Calculated properties

| Formula | Space group | Case | Functional | Remark | Result | experiment |
|---|---|---|---|---|---|---|
| CoNiCr$_{4}$S$_{8}$ | I$\bar{4}$m2, no. 119 | neutral Ni on the S site (next to 1 Co and 3 Cr), 28-site supercell | PBEsol | doubtful | density of states within about 0.4 eV of the Fermi energy 0.723 states/eV per atom; spin polarization around the Fermi energy 11.78 %; net spin magnetization integrated over the cell 11.71 μ_B; maximum spin magnetic moment on a single atom 2.563 μ_B | - |
| FeAl2 | Fddd | Rh substituting for Fe, 1 in 16 | r2SCAN+rVV10 | doubtful: the moment doesn't fit the electron count, so bands are partly filled on this k-mesh | net spin magnetization integrated over the cell 0.852 μ_B; maximum spin magnetic moment on a single atom 1.743 μ_B | - |
| InSnSb | P3m1 | Ga substituting for Sn, 16.7% Ga | HSE06 | - | density of states within about 0.4 eV of the Fermi energy 0.322 states/eV per atom | - |
| D022 NbAl3 | I4/mmm | Co substituting for Nb, 1 in 9 | r2SCAN | - | density of states within about 0.4 eV of the Fermi energy 0.201 states/eV per atom | - |
| Hg$_{4}$Tl$_{8}$TeSeO$_{2}$ | C2/m, no. 12 | - | r2SCAN | doubtful: it relaxed to a cell whose proportions differ from the given one's by over 8% | V/N 30.9 A^3/atom | - |
| RuAgCuO$_{4}$ | Imma, no. 74 | neutral Ag on the Ru site, 28-site supercell | r2SCAN+D3(BJ)-ATM | doubtful | density of states within about 0.4 eV of the Fermi energy 0.389 states/eV per atom; spin polarization around the Fermi energy 12.87 %; net spin magnetization integrated over the cell 3.168 μ_B; maximum spin magnetic moment on a single atom 1.429 μ_B | - |
| Ti$_{2}$ZrMoSe$_{6}$S$_{2}$ | C2, no. 5 | - | r2SCAN | doubtful: it includes the strain energy of another functional's geometry | ΔE$_{mix}$ vs. C2/m Ti$_{2}$ZrMoSe$_{8}$ and C2/m Ti$_{2}$ZrMoS$_{8}$ 0.669 meV per atom | - |
| Sn2Ge2S3Se5 | - | sheet | HSE06 | doubtful | electron affinity 5.52 eV | - |
| ordered Hf$_{0.8}$Ti$_{0.2}$C | I4/m, no. 87 | Sc atom occupying a Ti lattice site, substituted fraction x = 1/4 | r2SCAN | - | substitutional energy 0.53 eV | - |
| (0 0 1)-oriented HfZrCuSi$_{4}$ surface | Cmcm, no. 63 | d$_{slab}$ = 7.3 Å | HSE06 | - | theoretical band gap 0.00 eV | - |
| NbNi4P2 | P42/mnm | - | MACE-MPA-0 (machine-learned potential) | - | lowest ω$_{opt}$(Γ) (< 0 if imaginary) 65.53 cm-1 | - |
| (0 0 1)-oriented CsAgTeS$_{3}$ surface | P2$_{1}$/c, no. 14 | d$_{slab}$ = 8.2 Å | HSE06 | - | IP 5.64 eV | - |
| (1 0 0)-oriented BaGa$_{3}$Al surface | I4mm, no. 107 | d$_{slab}$ = 6.8 Å | rev-vdW-DF2 | - | density of states within about 0.2 eV of the Fermi energy 0.574 states/eV per atom | - |
| Au4In4SnBi3 | Pm | - | PBEsol | - | theoretical band gap 0.00 eV | - |
| TbC3O6H3 | R3m, No. 160 | V_O^× (3-fold site), 26-atom cell, chemical potentials of the pure elements | PBEsol | - | ΔE$_{f}$ 5.34 eV | - |
| La$_{2}$Te$_{3}$MoO$_{12}$ | Pnma, no. 62 | Sb atom occupying a Te lattice site (6-fold site), substituted fraction x = 1/12 | HISS | doubtful: differences from other cells or methods may come from unequal k-meshes, smearings or other settings | maximum spin magnetic moment on a single atom 0.157 μ_B | - |
| HfZr3Mo4Si4 | Pm | - | r2SCAN | - | ΔH$_{f}$ -0.76 eV per atom | - |
| (1 0 1)-oriented Zr$_{5}$Ag surface | P4/mmm, no. 123 | d$_{slab}$ = 6.1 Å | HSE06 | - | workfunction 3.41 eV | - |
| (1 0 0)-oriented UCu$_{2}$Si$_{2}$ surface | I4/mmm, no. 139 | d$_{slab}$ = 5.8 Å | MACE-MPA-0 (machine-learned potential) | - | surface energy γ 1.66 J m-2 | - |
| (1 0 1)-oriented WRu$_{5}$Al$_{4}$ surface | P4/mmm, no. 123 | d$_{slab}$ = 11.7 Å | r2SCAN+SOC | - | density of states within about 0.2 eV of the Fermi energy 0.639 states/eV per atom | - |
| Pt$_{2}$PdNi$_{5}$ | R3m, no. 160 | Co atom occupying a Ni lattice site (site 4 of 5), doped with 5% cobalt | PBEsol | - | density of states within about 0.4 eV of the Fermi energy 1.413 states/eV per atom; spin polarization around the Fermi energy -61.50 %; net spin magnetization integrated over the cell 18.3 μ_B; maximum spin magnetic moment on a single atom 1.963 μ_B | - |
| RbKMgCl$_{4}$ | I4mm, no. 107 | Bi atom occupying a Mg lattice site, substituted fraction x = 1/5 | SCAN+rVV10 | - | net spin magnetization integrated over the cell 0.999 μ_B; maximum spin magnetic moment on a single atom 0.418 μ_B | - |
| (11$\bar{2}$0)-oriented CaMgAu$_{2}$ surface | R$\bar{3}$m, no. 166 | d$_{slab}$ = 11.6 Å | mBEEF | - | density of states within about 0.2 eV of the Fermi energy 0.371 states/eV per atom | - |
| ordered Cd$_{0.25}$Zn$_{0.75}$S$_{0.75}$Se$_{0.25}$ | Pma2, no. 28 | neutral Se vacancy, 32-site supercell | r2SCAN+rVV10 | - | theoretical largest gap near E$_{F}$ 2.373 eV; theoretical E$_{gap}$ (HOMO-LUMO) 2.373 eV | - |
| AuSn | Pnma, no. 62 | - | TM | doubtful: it includes the strain energy of another functional's geometry | ΔH$_{f}$ -0.17 eV per atom | AuSn (hexagonal, P63/mmc): formation enthalpy -30.5 kJ/mol (298 K) |
| AuNTi3 | Pm-3m, No. 221 | V_Au^×, 35-atom cell, chemical potentials of the pure elements | r2SCAN | - | ΔE$_{f}$ 4.49 eV | - |
| HfZrGe2 | Pmc21 | (110) surface, 9.4 Å film | PBEsol | - | workfunction 3.33 eV | - |
| Ti$_{2}$Al$_{5}$ | I4/mmm, no. 139 | neutral Ti vacancy, 35-site supercell | WC | - | density of states within about 0.4 eV of the Fermi energy 0.665 states/eV per atom | - |
| Ni$_{2}$H | P$\bar{3}$m1, no. 164 | - | HSE12s | - | density of states within about 0.2 eV of the Fermi energy 0.309 states/eV per atom; spin polarization around the Fermi energy -70.53 %; maximum spin magnetic moment on a single atom 1.056 μ_B | - |
| manganese(II) bromide | P6$_{3}$mc, no. 186 | sheet, 1-layer | EV93 | - | magnetic moment per atom 1.67 μB/atom | - |
| NbNiAl$_{2}$ | I$\bar{4}$m2, no. 119 | - | SCAN | - | density of states within about 0.4 eV of the Fermi energy 0.788 states/eV per atom | - |
| Ba3CaRu2O9 | P63/mmc | - | r2SCAN | not the ground state | maximum spin magnetic moment on a single atom 1.119 μ_B | - |